Simulation summary

## Ca2MgSb2 (Cmc2_1), at T = 300 K
r2SCAN+rVV10 results
lattice contribution to the thermal conductivity parallel to a: 2.5 W/(m K)
lattice thermal conductivity along [010]: 1.6 W/(m K)
c-axis phonon thermal conductivity kph: 1.6 W/(m K)

## brannerite-type zinc metavanadate, V 2p core level, reference: vanadium, in space group 229
r2SCAN results
binding energy relative to the valence band maximum: 514.66 eV
XPS chemical shift: 2.56 eV
ΔBE (initial-state contribution): 0.93 eV
final-state contribution to the core-level shift: 1.63 eV